Computed values

Formula  Symmetry  System  Method  Remark  Result
the reaction CH3CH2OH* → CH2CH2OH* + H* on Rh(111) precovered with 1.9 (Cp) per nm²  -  1.57 nm² cell  harmonic transition-state theory on r2SCAN+rVV10//rev-vdW-DF2  the same calculation in rev-vdW-DF2 missed its lab check on clean surfaces' barriers; any barrier to entering the layer is left out; the slab's lower magnetic state isn't used  log10 of the reactive sticking coefficient at 300 °C, neglecting site blocking by the layer -2.4
Ag(111) surface carrying 10.4 adsorbed oxygen atoms per nm², with no termination before adsorption  -  reaction 1/2 O2(g) → O(surface), 0.86 nm² surface cell  r2SCAN+rVV10  this method missed its lab check; a rebuilt layer, which a real surface needn't reach  ΔE_r averaged over coverage from 0 to this value -0.55 eV; incremental reaction energy, averaged from 7.0 per nm² up to this coverage -0.48 eV
reaction Ni(CH2CHCH2)(Cp)* → Ni(CH2CHCH2)* + (Cp)* on Al/Ni-terminated NiAl(110) precovered with 5.3 CH3 per nm²  -  surface cell area 0.94 nm²  RPBE//rev-vdW-DF2  the saddle has no imaginary mode on a rigid slab; a lower path may have been missed; DFT didn't follow the whole path  apparent activation energy relative to the gas-phase reactant 2.38 eV
SiH3CH3* → SiH2CH3* + H* on Co/Si-terminated CoSi(100) with 1.9 EtCp/nm² preadsorbed  -  surface cell area 1.56 nm²  r2SCAN+rVV10//rev-vdW-DF2  the same calculation in rev-vdW-DF2 missed its lab check on clean surfaces' barriers; it may split as it lands; the slab's lower magnetic state isn't used  activation barrier relative to the adsorbed reactant 0.15 eV
Zn-doped GaAlAs2 (P-4m2, 1.4×10²¹ cm⁻³, 12.5% of Al sites substituted)  -  ordered alloy supercell, periodic charge-neutral doping, pristine r2SCAN lattice constants, SOC not included  HSE06 on r2SCAN geometries  this method missed its lab check  computed doped-minus-undoped band gap difference using the host-like band edges -0.102 eV
gas-phase reaction Mo(cyclo[CH2CHCHCHCHCHCH])(CO)2 + Si(CH3)(OSiH3)3 → Mo(cyclo[CH2CHCHCHCHCHCH])(Si(OSiH3)3)(CH3)(CO)2  -  second reactant: a molecular model of a methyl; surface modeled: a low-k organosilicate  PBE0-D3(BJ)//ωB97X-D3(BJ)  not checked against measurements  activation enthalpy at 298 K relative to the separated reactants on the singlet surface 8.0 kJ mol⁻¹
α-quartz SiO2  P3221  Mg on the Si site paired with Ga on the Si site (Mg_Si–Ga_Si), minimum-energy configuration at every charge state  r2SCAN meta-GGA  the supercell may bias an open shell's anisotropy; not checked against measurements  algebraically smallest eigenvalue of P_ij, the elastic dipole tensor, in the 0 charge state (positive if the crystal expands) -7.5 eV; intermediate principal elastic dipole component, charge 0 (sign convention: positive = expansive) 3.8 eV; largest principal value of the elastic dipole tensor in charge state 0 (positive for lattice expansion) 10.2 eV
amorphous HfO2 with 6.7 OH per nm²  -  F atom (bonded to Ti; accepting an H bond from O; one of 3 alike) of intact adsorbed TiF4, coverage 0.84 per nm²  HSE06 ΔSCF on r2SCAN+rVV10 geometries  not checked against measurements; one small patch, and a learned potential made the glass; partly dissociated, with a bond stretched by over 18%; a bond of the surface opens  chemical shift ΔE_b of the fluorine 1s binding energy relative to fluorine bonded to titanium in TiF4 vapour -3.39 eV